Crystal  Symmetry  Case  Method  Remark  Q (V_Nb mechanism, equilibrium, Nb-rich, from the most stable site) [eV]  Equilibrium activation energy Q for diffusion via C vacancies in the Nb-rich limit, measured from its lowest-energy site [eV]  Equilibrium activation energy Q for diffusion via Nb vacancies in the C-rich limit, measured from its lowest-energy site [eV]  Q (V_C mechanism, equilibrium, C-rich, from the most stable site) [eV]
NbC  Fm-3m  dissolved Cd, rich limits set by the pure elements or spontaneous vacancies, ignoring other compounds  optB86b-vdW on r2SCAN geometries  the same calculation in r2SCAN missed its lab check; this route is in doubt  7.08  4.50  6.96  4.88